Calculated properties

With derived from the RPA on the volume (on r2SCAN's orbitals), we obtain for ThMn2Ge2 in I4/mmm a volumetric thorium density ρ_Th (RPA) of 4.15 g/cm^3.
Calculations on orthorhombic PdTh2Si3 in Fmmm with derived from the RPA on the volume (on r2SCAN's orbitals) yield a volumetric thorium density ρ_Th (RPA) of 6.22 g/cm^3.
With derived from the RPA on the volume (on r2SCAN's orbitals), we obtain for Th2Cu2Sn in Cmmm a volumetric thorium density ρ_Th (RPA) of 6.75 g/cm^3.
With derived from the RPA on the volume (on r2SCAN's orbitals), we obtain for rock-salt ThN in Fm-3m a volumetric thorium density ρ_Th (RPA) of 11.23 g/cm^3.
Calculations on Th4Ni2C5 in Pmmm with derived from the RPA on the volume (on r2SCAN's orbitals) yield a volumetric thorium density ρ_Th (RPA) of 8.83 g/cm^3.
Calculations on tetragonal ThB2C2 in P4/mbm with derived from the RPA on the volume (on r2SCAN's orbitals) yield a volumetric thorium density ρ_Th (RPA) of 6.99 g/cm^3.
With derived from the RPA on the volume (on r2SCAN's orbitals), we obtain for hexagonal PtTh2P2 in P63/mmc a volumetric thorium density ρ_Th (RPA) of 7.06 g/cm^3.
With derived from the RPA on the volume (on r2SCAN's orbitals), we obtain for orthorhombic Ni2Th in Cmmm a volumetric thorium density ρ_Th (RPA) of 6.91 g/cm^3.
With derived from the RPA on the volume (on r2SCAN's orbitals), we obtain for orthorhombic RuTh2Si3 in Imm2 a volumetric thorium density ρ_Th (RPA) of 6.30 g/cm^3.
With derived from the RPA on the volume (on r2SCAN's orbitals), we obtain for CrB-type PtTh a volumetric thorium density ρ_Th (RPA) of 7.87 g/cm^3.
With derived from the RPA on the volume (on r2SCAN's orbitals), we obtain for Th2NiSi2 in C2/m a volumetric thorium density ρ_Th (RPA) of 7.23 g/cm^3.
With derived from the RPA on the volume (on r2SCAN's orbitals), we obtain for orthorhombic Th4CSe3 in Cmmm a volumetric thorium density ρ_Th (RPA) of 7.87 g/cm^3.